Computed values

Crystal & Symmetry & Case & Functional & Remark & Result \\
\hline
Zr3Al & Pm-3m & Al on Zr's site & r2SCAN + dilute-defect thermodynamics with r2SCAN vibrations & not checked against measurements & log10 of the equilibrium defect concentration per lattice site at 400 °C in the stoichiometric crystal -5.7; base-10 logarithm of the equilibrium number of defects per lattice site at 400 °C in off-stoichiometric material with 0.2 at.% excess aluminum -2.7; base-10 logarithm of the equilibrium number of defects per lattice site at 400 °C in off-stoichiometric material with 0.2 at.% excess zirconium -8.6 \\
CaSi & Cmcm & Ca vacancy & r2SCAN + dilute-defect thermodynamics with r2SCAN vibrations & this method missed its lab check on diffusion in compounds; uses lower magnetic states in which it wasn't relaxed & log10 of the equilibrium defect concentration per lattice site at 400 °C in the stoichiometric crystal -10.0; base-10 logarithm of the equilibrium number of defects per lattice site at 400 °C in off-stoichiometric material with 0.2 at.% excess calcium -17.6; base-10 logarithm of the equilibrium number of defects per lattice site at 400 °C in off-stoichiometric material with 0.2 at.% excess silicon -3.6 \\
TaSi2 & P6222 & interstitial Ta, Ta-Si dumbbell on Si's site, oriented about ⟨1-22⟩ & r2SCAN + dilute-defect thermodynamics with r2SCAN vibrations & not checked against measurements & log10 of the equilibrium defect concentration per lattice site at 400 °C in the stoichiometric crystal -48.7; base-10 logarithm of the equilibrium number of defects per lattice site at 400 °C in off-stoichiometric material with 0.2 at.% excess silicon -61.0; base-10 logarithm of the equilibrium number of defects per lattice site at 400 °C in off-stoichiometric material with 0.2 at.% excess tantalum -34.7 \\
ScAl & Pm-3m & Al vacancy & RPBE + dilute-defect thermodynamics with r2SCAN vibrations & the same calculation in r2SCAN missed its lab check on diffusion in compounds & log10 of the equilibrium defect concentration per lattice site at 400 °C in the stoichiometric crystal -6.2; base-10 logarithm of the equilibrium number of defects per lattice site at 400 °C in off-stoichiometric material with 0.2 at.% excess aluminum -7.7; base-10 logarithm of the equilibrium number of defects per lattice site at 400 °C in off-stoichiometric material with 0.2 at.% excess scandium -4.9 \\
Al2La & Fd-3m & lanthanum self-interstitial (La_i), most stable open-site configuration found, dumbbells excluded & r2SCAN + dilute-defect thermodynamics with r2SCAN vibrations & not checked against measurements & log10 of the equilibrium defect concentration per lattice site at 400 °C in the stoichiometric crystal -43.0; base-10 logarithm of the equilibrium number of defects per lattice site at 400 °C in off-stoichiometric material with 0.2 at.% excess aluminum -49.1; base-10 logarithm of the equilibrium number of defects per lattice site at 400 °C in off-stoichiometric material with 0.2 at.% excess lanthanum -34.7 \\
Re2Al & I4/mmm & rhenium self-interstitial (Re_i), most stable open-site configuration found, dumbbells excluded & r2SCAN + dilute-defect thermodynamics with r2SCAN vibrations & not checked against measurements & log10 of the equilibrium defect concentration per lattice site at 400 °C in the stoichiometric crystal -58.7; base-10 logarithm of the equilibrium number of defects per lattice site at 400 °C in off-stoichiometric material with 0.2 at.% excess aluminum -61.2; base-10 logarithm of the equilibrium number of defects per lattice site at 400 °C in off-stoichiometric material with 0.2 at.% excess rhenium -56.3 \\
niobium disilicide (NbSi2) & P6222 & niobium vacancy (V_Nb) & PBEsol + dilute-defect thermodynamics with r2SCAN vibrations & the same calculation in r2SCAN missed its lab check on diffusion in compounds & log10 of the equilibrium defect concentration per lattice site at 400 °C in the stoichiometric crystal -18.2; base-10 logarithm of the equilibrium number of defects per lattice site at 400 °C in off-stoichiometric material with 0.2 at.% excess niobium -32.0; base-10 logarithm of the equilibrium number of defects per lattice site at 400 °C in off-stoichiometric material with 0.2 at.% excess silicon -5.0 \\
Ni2Al3 & P-3m1 & aluminum vacancy (V_Al), Wyckoff multiplicity 2, site symmetry 3m. & r2SCAN + dilute-defect thermodynamics with r2SCAN vibrations & this method missed its lab check on diffusion in compounds & log10 of the equilibrium defect concentration per lattice site at 400 °C in the stoichiometric crystal -22.1; base-10 logarithm of the equilibrium number of defects per lattice site at 400 °C in off-stoichiometric material with 0.2 at.% excess aluminum -22.8; base-10 logarithm of the equilibrium number of defects per lattice site at 400 °C in off-stoichiometric material with 0.2 at.% excess nickel -20.9 \\